Simulation summary

With MGGAC, we obtain for stannite Cu2CdSiTe4 (I-42m) a calculated minimum direct band gap of 1.350 eV.

With vdW-DF2, we obtain for Ta2Co2AlP (I-42d) a calculated minimum direct band gap of 0.779 eV.

With HSE06, we obtain for Cd3 S6 Se2 Zn5 (P3m1, trigonal) a calculated minimum direct band gap of 1.839 eV.

Calculations on Ba2 O6 Sn1 Ti1 (P4/mmm, tetragonal) with HSE06 yield a calculated minimum direct band gap of 3.424 eV.

Calculations on F8 Nb1 Tl1 (Amm2, orthorhombic) (on the lattice of ScNbF8) with WC yield a calculated minimum direct band gap of 2.901 eV.

Calculations on Cd1 Mg1 S2 (P4/mmm, tetragonal) with HSE06 yield a calculated minimum direct band gap of 2.503 eV.

Calculations on C6H6In2F2O4 (P-1, triclinic) (at 1 GPa) with HSE06+D3 yield a calculated minimum direct band gap of 4.394 eV.

With evGW@r²SCAN, we obtain for As1 B2 P1 (R3m, rhombohedral) (+1.2% biaxial strain in the (10-10) plane) a calculated minimum direct band gap of 3.748 eV.

Calculations on Ga4Al3PAs6 (R3m) with r²SCAN0 yield a calculated minimum direct band gap of 2.721 eV.

With HISS, we obtain for Zn6SnSSe6 (R3m) a calculated minimum direct band gap of 2.100 eV and a reciprocal of the direction-averaged inverse hole effective mass of 2.504 mₑ.

Calculations on Sr2CaAsPO8 (R3m) with LDA yield a calculated minimum direct band gap of 4.582 eV.

With r²SCAN+rVV10, we obtain for Te (R-3, rhombohedral) (at 1.5 GPa) a calculated minimum direct band gap of 0.498 eV. As measured, Te (hexagonal, P3121) at ambient pressure has a band gap of 0.33 eV.